{"compound": "InGa2Sb3", "space_group": "I-4m2", "method": "PBEsol", "E_form [eV/atom]": -0.09}
{"compound": "ScInAl2N4", "space_group": "P-4m2", "system": "at 2.5 GPa", "method": "PBEsol", "lowest Γ-point phonon frequency excluding acoustic modes (imaginary reported as negative) [cm^-1]": 116.2}
{"compound": "Sn₂Pd₂Ba", "space_group": "C2/m, #12", "method": "PBEsol", "cell volume per atom [Å³/atom]": 24.5}
{"compound": "LaYSeP", "space_group": "R3m", "method": "PET-MAD-S 1.6 (machine-learned potential)", "lowest Γ-point phonon frequency excluding acoustic modes (imaginary reported as negative) [cm^-1]": 105.7}
{"compound": "Co3Ir", "space_group": "P-6m2", "method": "LDA", "net spin moment [μB per atom]": 1.15}
{"compound": "MnPtNi₂", "space_group": "P4/mmm, #123", "method": "SOGGA", "remark": "without LO-TO splitting", "highest-frequency Γ mode without LO–TO splitting [cm^-1]": 272}
{"compound": "Al₂MoW₅", "space_group": "P4̄m2, #115", "method": "r²SCAN+SOC", "cell volume per atom [Å³/atom]": 15.3}
{"compound": "Al₂Ga₃N₂Sb₃", "space_group": "R3m, #160", "method": "PBEsol", "mean density of states in a window of roughly ±0.2 eV centred on EF [states/eV per atom]": 0.295}